HSE06 with spin–orbit coupling gives holes in Ag3VSeS3 (R3m) a 300 K Seebeck coefficient when doped to 1e+18 carriers per cubic centimeter of 545 uV/K, a 300 K Seebeck coefficient when doped to 1e+19 carriers per cubic centimeter of 351 uV/K, a 300 K Seebeck coefficient when doped to 1e+20 carriers per cubic centimeter of 181 uV/K and a 300 K Seebeck coefficient when doped to 1e+21 carriers per cubic centimeter of 68 uV/K.
HSE06 with spin–orbit coupling predicts that electrons in the conduction band of Sn2IF3 (No. 63) has a 300 K Seebeck coefficient when doped to 1e+18 carriers per cubic centimeter of -504 uV/K, a 300 K Seebeck coefficient when doped to 1e+19 carriers per cubic centimeter of -318 uV/K, a 300 K Seebeck coefficient when doped to 1e+20 carriers per cubic centimeter of -175 uV/K and a 300 K Seebeck coefficient when doped to 1e+21 carriers per cubic centimeter of -64 uV/K.
HSE06 with spin–orbit coupling predicts that free holes in arsenopyrite-type cobalt diantimonide has a 300 K Seebeck coefficient when doped to 1e+18 carriers per cubic centimeter of 8 uV/K, a 300 K Seebeck coefficient when doped to 1e+19 carriers per cubic centimeter of 9 uV/K, a 300 K Seebeck coefficient when doped to 1e+20 carriers per cubic centimeter of 17 uV/K and a 300 K Seebeck coefficient when doped to 1e+21 carriers per cubic centimeter of 23 uV/K.
r2SCAN with spin–orbit coupling gives electrons in the conduction band of Ca2Ir2Si (calcium iridium silicide) (No. 15) (remark: The undoped crystal's own electrons and holes change the coefficient by 10 μV/K or more up to 10²¹ per cm³ at 300 K, up to 10²¹ at 600 K and up to 10²¹ at 900 K, and the second set's often at heavier doping and lower temperature too. Those values hang on the overlap, and on giving electrons and holes the same relaxation time. HSE06 gives these bands no gap) a 300 K Seebeck coefficient when doped to 1e+18 carriers per cubic centimeter of -9 uV/K, a 300 K Seebeck coefficient when doped to 1e+19 carriers per cubic centimeter of -9 uV/K, a 300 K Seebeck coefficient when doped to 1e+20 carriers per cubic centimeter of -9 uV/K and a 300 K Seebeck coefficient when doped to 1e+21 carriers per cubic centimeter of -6 uV/K.
HSE06 with spin–orbit coupling predicts that electrons in alpha-ZrI2 (P21/m) has a 300 K Seebeck coefficient when doped to 1e+18 carriers per cubic centimeter of -632 uV/K, a 300 K Seebeck coefficient when doped to 1e+19 carriers per cubic centimeter of -435 uV/K, a 300 K Seebeck coefficient when doped to 1e+20 carriers per cubic centimeter of -244 uV/K and a 300 K Seebeck coefficient when doped to 1e+21 carriers per cubic centimeter of -86 uV/K.
HSE06 with spin–orbit coupling gives electrons in the conduction band of C8H16Au2N8Zn (No. 12) a 300 K Seebeck coefficient when doped to 1e+18 carriers per cubic centimeter of -555 uV/K, a 300 K Seebeck coefficient when doped to 1e+19 carriers per cubic centimeter of -358 uV/K, a 300 K Seebeck coefficient when doped to 1e+20 carriers per cubic centimeter of -174 uV/K and a 300 K Seebeck coefficient when doped to 1e+21 carriers per cubic centimeter of -16 uV/K.
r2SCAN with spin–orbit coupling gives electrons in the conduction band of Li2B6O9F2 (No. 9) a 300 K Seebeck coefficient when doped to 1e+18 carriers per cubic centimeter of -439 uV/K, a 300 K Seebeck coefficient when doped to 1e+19 carriers per cubic centimeter of -246 uV/K, a 300 K Seebeck coefficient when doped to 1e+20 carriers per cubic centimeter of -88 uV/K and a 300 K Seebeck coefficient when doped to 1e+21 carriers per cubic centimeter of -11 uV/K.
r2SCAN with spin–orbit coupling gives free holes in SrIn2P2 (strontium indium phosphide) (No. 166) (remark: The undoped crystal's own electrons and holes change the coefficient by 10 μV/K or more up to 10¹⁸ per cm³ at 900 K, and the second set's often at heavier doping and lower temperature too. Those values hang on the gap, and on giving electrons and holes the same relaxation time. r2SCAN usually makes a gap too narrow. HSE06 gives these bands a gap of 0.95 eV) a 300 K Seebeck coefficient when doped to 1e+18 carriers per cubic centimeter of 331 uV/K, a 300 K Seebeck coefficient when doped to 1e+19 carriers per cubic centimeter of 152 uV/K and a 300 K Seebeck coefficient when doped to 1e+20 carriers per cubic centimeter of 45 uV/K.
r2SCAN with spin–orbit coupling gives holes in CaAgAsO4 (Cmcm) a 300 K Seebeck coefficient when doped to 1e+18 carriers per cubic centimeter of 685 uV/K, a 300 K Seebeck coefficient when doped to 1e+19 carriers per cubic centimeter of 487 uV/K, a 300 K Seebeck coefficient when doped to 1e+20 carriers per cubic centimeter of 293 uV/K and a 300 K Seebeck coefficient when doped to 1e+21 carriers per cubic centimeter of 127 uV/K.
r2SCAN with spin–orbit coupling predicts that electrons in the conduction band of Na6WP4 (sodium tungsten phosphide) (No. 186) (remark: The undoped crystal's own electrons and holes change the coefficient by 10 μV/K or more up to 10¹⁸ per cm³ at 900 K, and the second set's often at heavier doping and lower temperature too. Those values hang on the gap, and on giving electrons and holes the same relaxation time. r2SCAN usually makes a gap too narrow. HSE06 gives these bands a gap of 1.80 eV) has a 300 K Seebeck coefficient when doped to 1e+18 carriers per cubic centimeter of -639 uV/K, a 300 K Seebeck coefficient when doped to 1e+19 carriers per cubic centimeter of -442 uV/K, a 300 K Seebeck coefficient when doped to 1e+20 carriers per cubic centimeter of -248 uV/K and a 300 K Seebeck coefficient when doped to 1e+21 carriers per cubic centimeter of -85 uV/K.
r2SCAN with spin–orbit coupling predicts that free holes in TiMo2Se4S2 (No. 156) (remark: The undoped crystal's own electrons and holes change the coefficient by 10 μV/K or more up to 10²⁰ per cm³ at 300 K, up to 10²⁰ at 600 K and up to 10²¹ at 900 K, and the second set's often at heavier doping and lower temperature too. Those values, of which some even have their sign reversed, hang on the overlap, and on giving electrons and holes the same relaxation time. r2SCAN can close a real gap. HSE06 gives these bands a gap of 0.05 eV) has a 300 K Seebeck coefficient when doped to 1e+18 carriers per cubic centimeter of -39 uV/K, a 300 K Seebeck coefficient when doped to 1e+19 carriers per cubic centimeter of -38 uV/K, a 300 K Seebeck coefficient when doped to 1e+20 carriers per cubic centimeter of -25 uV/K and a 300 K Seebeck coefficient when doped to 1e+21 carriers per cubic centimeter of 52 uV/K.
r2SCAN with spin–orbit coupling gives holes in Ba2SiS4 (P21/m) a 300 K Seebeck coefficient when doped to 1e+18 carriers per cubic centimeter of 619 uV/K, a 300 K Seebeck coefficient when doped to 1e+19 carriers per cubic centimeter of 421 uV/K, a 300 K Seebeck coefficient when doped to 1e+20 carriers per cubic centimeter of 226 uV/K and a 300 K Seebeck coefficient when doped to 1e+21 carriers per cubic centimeter of 62 uV/K.